Calculated properties

crystal; space group; system; theory; result
chalcopyrite BeSiAs2; I-42d; -; DFT (r2SCAN); "lattice thermal conductivity in its best direction at 300 K by the Boltzmann equation in r2SCAN 124.89 W/(m K); rise in the lattice thermal conductivity in r2SCAN at 300 K with one isotope of each element 1.0 %"
Rb3TlRe4Se10; R3; temperature: 300; r2SCAN+rVV10; "lattice thermal conductivity in its best direction at 300 K by the Boltzmann equation in r2SCAN 0.32 W/(m K); mean lattice thermal conductivity with one isotope of each element at 300 K by the Boltzmann equation in r2SCAN 0.32 W/(m K); share of the heat-carrying phonons' scattering that is by four-phonon collisions at 300 K by the Boltzmann equation in r2SCAN 13.0 %; free path beyond which half of the heat is carried at 300 K by the Boltzmann equation in r2SCAN 40.8 nm; lattice thermal conductivity along a at 300 K by the Boltzmann equation in r2SCAN 0.32 W/(m K); lattice thermal conductivity along b at 300 K by the Boltzmann equation in r2SCAN 0.32 W/(m K)"